Simulation summary

When a surface O atom (bonded to Si, and to Hf of the adsorbate; 0.3 Å below the adsorbate-free surface's top heavy atom) beside the adsorbed product of the step O-Hf(NEt2)3* + H → O-Hf(NEt2)2* + HNEt2 (earlier: Hf(NEt2)4 binds at O-H and loses NEt2 as HNEt2) on α-cristobalite SiO2(101) surface with 4.9 single silanol groups per nm² (coverage 0.61 per nm²) is calculated with r2SCAN ΔSCF on r2SCAN+rVV10 geometries (remark: its lab check passed, but had no case like this; the product may have lower forms), the core-level O 1s binding energy (from the vacuum level of the adsorbate-free surface, calibrated to one measured line) is 536.34 eV, the core-level O 1s binding-energy shift (relative to the substrate's own line) is -1.63 eV, the initial-state part of the O 1s shift (relative to the substrate's own line) is -0.90 eV and the final-state (screening) part of the O 1s shift (relative to the substrate's own line) is -0.73 eV. We ran PBEsol ΔSCF on r2SCAN+rVV10 geometries on a surface O atom (bonded to H and 3 Al; 0.1 Å below the adsorbate-free surface's top heavy atom) beside the adsorbed product of the step NH3 → NH2* + H* (NH3 dissociates at a bond to H) on bare α-Al2O3(0001) (coverage 0.73 per nm²) (remark: the product may have lower forms) and found that its core-level O 1s binding energy (from the vacuum level of the adsorbate-free surface, calibrated to one measured line) is 537.75 eV and its core-level O 1s binding-energy shift (relative to the substrate's own line) is 2.29 eV. When a surface O atom (bonded to H and 2 Hf; 0.1 Å above the adsorbate-free surface's top heavy atom) beside reacted SiMe3(OH) (split into C3H9OSi (on Hf) and H (on O)) on bare monoclinic HfO2(-111) (coverage 0.76 per nm²) is calculated with HSE06 ΔSCF on r2SCAN+rVV10 geometries (remark: its lab check passed, but had no case like this; other products may be lower), the core-level O 1s binding energy (from the vacuum level of the adsorbate-free surface, calibrated to one measured line) is 537.14 eV and the core-level O 1s binding-energy shift (relative to the substrate's own line) is 1.66 eV. When a surface O atom (bonded to 2 H and Zn; donating 2 H bonds to F; 0.6 Å above the adsorbate-free surface's top heavy atom) beside reacted NF3 (split into NO (with O from the slab, on O) and 3 × F (on Zn)) on hydroxylated wurtzite ZnO(0001), with 5.6 bridging OH per nm² (coverage 0.92 per nm²) is calculated with r2SCAN ΔSCF on r2SCAN+rVV10 geometries (remark: its lab check passed, but had no case like this; the slab has an unscreened polarization field; the slab's own field lowers the top's lines by roughly 0.2 eV against the substrate's; other products may be lower), the core-level O 1s binding energy (from the vacuum level of the adsorbate-free surface, calibrated to one measured line) is 536.39 eV, the core-level O 1s binding-energy shift (relative to the substrate's own line) is 3.12 eV and the initial-state part of the O 1s shift (relative to the substrate's own line) is 1.11 eV.